| compound | space group | case | functional | remark | result |
|---|---|---|---|---|---|
| Mg3Cd3S4Se2 | P3m1, no. 156 | (0001) biaxial strain, ε = -3% | PET-OMat-S (machine-learned potential) | - | ΔE vs. the undeformed cell 12.56 meV atom⁻¹; direction-averaged in-plane stress σip (positive for tension) -2.672 GPa |
| Co3Ni4 | I4/mmm, no. 139 | +0.8% [001] uniaxial strain | MEAM (force field) | - | ΔE vs. the undeformed cell 0.371 meV atom⁻¹; applied uniaxial stress (σ > 0 for tension) 1.356 GPa |
| In2Al5Sb6As | R3m, no. 160 | (0001) biaxial strain, ε = -1.5% | DFT-PBEsol | - | ΔE vs. the undeformed cell 4.652 meV atom⁻¹; direction-averaged in-plane stress σip (positive for tension) -1.688 GPa |
| Fe6Co2Pt3Ni | Amm2, no. 38 | (100) biaxial strain, ε = +0.75% | DFT-PBEsol | doubtful | ΔE vs. the undeformed cell 0.658 meV atom⁻¹ |
| Fe2CoPd | Cmmm | +1.5% biaxial strain in the (001) plane, other dimensions held | PET-OMat-S (machine-learned potential) | - | ΔE vs. the undeformed cell 6.695 meV atom⁻¹; direction-averaged in-plane stress σip (positive for tension) 5.407 GPa |
| CoNi4Si10 | C2/m, no. 12 | -2% [001] uniaxial strain | PET-OMat-S (machine-learned potential) | - | ΔE vs. the undeformed cell 2.652 meV atom⁻¹; applied uniaxial stress (σ > 0 for tension) -3.245 GPa |
| SnSe | I4/m | +0.8% biaxial strain in the (001) plane | PET-OMat-S (machine-learned potential) | - | ΔE vs. the undeformed cell 0.210 meV atom⁻¹; direction-averaged in-plane stress σip (positive for tension) 0.123 GPa |
| A15 Cr3Rh | - | sheared by +1.5% between the [110] and [001] axes | SevenNet-0 (machine-learned potential) | - | ΔE vs. the undeformed cell 0.120 meV atom⁻¹; shear stress 0.205 GPa |
| chalcopyrite AGS | I-42d, no. 122 | (100) biaxial strain, ε = +0.8% | MACE-MPA-0+D3(BJ) (machine-learned potential) | - | ΔE vs. the undeformed cell 0.390 meV atom⁻¹; direction-averaged in-plane stress σip (positive for tension) 0.369 GPa |
| gahnite (zinc aluminate) | - | sheared by +3% between the [001] and [110] axes | MACE-MPA-0 (machine-learned potential) | - | ΔE vs. the undeformed cell 3.625 meV atom⁻¹; shear stress 3.968 GPa |
| ilmenite-type MgGeO3 | R-3 | -0.5% uniaxial strain along [0001] | rigid-ion Morse (force field) | - | ΔE vs. the undeformed cell 0.212 meV atom⁻¹; applied uniaxial stress (σ > 0 for tension) -1.387 GPa |
| Cs2RbAsF6 | Fm-3m, no. 225 | (110) biaxial strain, ε = +1.2% | DFT (r2SCAN) | - | ΔE vs. the undeformed cell 0.606 meV atom⁻¹; direction-averaged in-plane stress σip (positive for tension) 0.583 GPa |
| C2I4O2Pt2 | C2/c, no. 15 | (010) biaxial strain, ε = -1.6% | r2SCAN+D3(BJ) | - | ΔE vs. the undeformed cell 0.531 meV atom⁻¹; direction-averaged in-plane stress σip (positive for tension) -0.179 GPa |
| L12 TiPd3 | Pm-3m | -2.4% biaxial strain in the (111) plane | DFT (r2SCAN) | - | ΔE vs. the undeformed cell 23.01 meV atom⁻¹; direction-averaged in-plane stress σip (positive for tension) -11.08 GPa |
| B2 IrAl | Pm-3m | +3% uniaxial strain along [110], other dimensions held | DFT (r2SCAN) | - | ΔE vs. the undeformed cell 15.40 meV atom⁻¹; applied uniaxial stress (σ > 0 for tension) 11.65 GPa |
| tetragonal silver indium diselenide | - | +1.6% [001] uniaxial strain | SevenNet-l3i5 (machine-learned potential) | - | ΔE vs. the undeformed cell 0.511 meV atom⁻¹; applied uniaxial stress (σ > 0 for tension) 0.359 GPa |